| Compound | Space group | Method | Remark | Result |
|---|---|---|---|---|
| GaTi8N4(100) surface | I4/m | r2SCAN | - | work function φ 3.7 eV |
| rhombohedral Al4C3 | - | r2SCAN+rVV10 | no self-trapped carrier was found | electron self-trapping energy 0.00 eV; self-trapping energy of a metal- or metalloid-centered electron polaron 0.00 eV |